When SrPt5 (P6/mmm) (+2.4% biaxial strain in the (10-10) plane, other dimensions held) is calculated with GGA-PBEsol, the lowest optical phonon at the zone centre (negative if imaginary) is 53.68 cm⁻¹.
We ran GGA-PBEsol on RbYSSe (R3m, #160) and found that its lowest optical phonon at the zone centre (negative if imaginary) is 74.58 cm⁻¹.
We ran GGA-PBEsol on FrAg₃S₂ (P-3m1, #164) and found that its lowest optical phonon at the zone centre (negative if imaginary) is 39.77 cm⁻¹, its mean electronic relative permittivity is 4.923, its long-wavelength refractive index (mean over directions) is 2.219 and its birefringence (extraordinary less ordinary index) is -0.406.
We ran r²SCAN on InCu3S2 (C2/m) and found that its lowest optical phonon at the zone centre (negative if imaginary) is -32.21 cm⁻¹.
We ran PET-OMAD-S (machine-learned potential) on ZnInAlSe₃Te (P1, #1) and found that its lowest optical phonon at the zone centre (negative if imaginary) is 65.69 cm⁻¹.
We ran r²SCAN on MgCd₄S₅ (R3m, #160) (-3.6% biaxial strain in the (11-20) plane) and found that its lowest optical phonon at the zone centre (negative if imaginary) is 27.94 cm⁻¹.
When Rb₂PdH₂ (I4/mmm, #139) is calculated with PET-OMat-S (machine-learned potential), the lowest optical phonon at the zone centre (negative if imaginary) is 45.12 cm⁻¹.
When InGaBAlAs₄ (Pm, #6) (on the lattice of InGaBAlP4) is calculated with r²SCAN, the lowest optical phonon at the zone centre (negative if imaginary) is 25.96 cm⁻¹.
We ran HSE on AgZn2AlTe4 (I-42m) and found that its lowest optical phonon at the zone centre (negative if imaginary) is 44.80 cm⁻¹.
We ran GGA-PBEsol on niobium monoselenide (P6₃/mmc, #194) and found that its lowest optical phonon at the zone centre (negative if imaginary) is 137.9 cm⁻¹.
We ran rVV10 on Bi₃SbSe₂Te₄ (R3m, #160) (+1.5% uniaxial strain along [1-100]) and found that its lowest optical phonon at the zone centre (negative if imaginary) is 18.20 cm⁻¹.
We ran r²SCAN on Li₃RhO₄ (Cmmm, #65) (remark: not the ground state) and found that its lowest optical phonon at the zone centre (negative if imaginary) is 128.3 cm⁻¹.
We ran GFN1-xTB (tight binding) on Ga₄N₃P (P3m1, #156) and found that its lowest optical phonon at the zone centre (negative if imaginary) is 55.38 cm⁻¹.
When ZrGa₂Al₃ (P-4m2, #115) is calculated with HSE, the lowest optical phonon at the zone centre (negative if imaginary) is 86.64 cm⁻¹.
When CsTlSnF6 (P312) is calculated with r²SCAN, the lowest optical phonon at the zone centre (negative if imaginary) is -39.85 cm⁻¹, the mean electronic relative permittivity is 2.106, the long-wavelength refractive index (mean over directions) is 1.451 and the birefringence (extraordinary less ordinary index) is -0.073.
When In₅AlN₆ (Cmmm, #65) is calculated with GGA-PBEsol, the lowest optical phonon at the zone centre (negative if imaginary) is -223.9 cm⁻¹.